Simulation summary

crystal	symmetry	case	functional	result
TeF6	Pnma, #62	-	diffusion Monte Carlo on cohesion (with LDA's fixed nodes)	DMC atomization energy per atom 3.01 eV/atom
Sr2BiIrO6	C2/m, #12	-	r²SCAN	E_f -1.89 eV/atom
Nb3Mn3C	I41md	(100) surface	r²SCAN	surface energy γ 2.55 J/m^2
In2GeTe	I-42d, #122	-	r²SCAN	cell volume per atom 32.7 Å3/atom
V2Cu3Sb4	P63/mmc, #194	-	r²SCAN	B0 98 GPa
(CH6N3)(N3O4)	P-1, #2	-	r²SCAN+rVV10	modulus of rigidity (G) 6 GPa; Young's modulus 18 GPa
Ti2ZnN	Cmcm	(001) surface	r²SCAN	surface energy γ 1.80 J/m^2
Cd2OS	I-42d, #122	-	HSE06	calculated Eg (direct) 1.32 eV; mass density 5.58 g/cm3; energy above the convex hull of competing phases 46 meV/atom
BaThN2	P63/mmc, #194	-	r²SCAN	E_f -1.43 eV/atom
Cs2KAsBr6	Fm-3m	-	r²SCAN	magnetization M 0.00 Bohr magnetons per atom
Ti3MoGa2	P-3m1, #164	-	r²SCAN	orientationally averaged coefficient of linear thermal expansion αL at 300 K from fully quasiharmonic r²SCAN calculations 8.6 ×10⁻⁶ K⁻¹; percentage of the positive CTE contribution offset by negative-Grüneisen modes at 300 K (r2SCAN) 0.00 %
byströmite (MgSb2O6)	-	(110) surface	r²SCAN	surface energy γ 1.40 J/m^2
MgAl2GeN4	I-42m	-	the RPA on formation and cohesion (on r²SCAN's orbitals)	RPA-calculated E_form -1.13 eV/atom; atomisation energy per atom within the random phase approximation (RPA) 4.97 eV/atom
CaAg2SnS4	P-42m	-	r²SCAN	B0 50 GPa
LiSiB	F-43m, #216	-	r²SCAN	cell volume per atom 11.1 Å3/atom
eta-Mo6Ni6C	-	-	r²SCAN	B0 282 GPa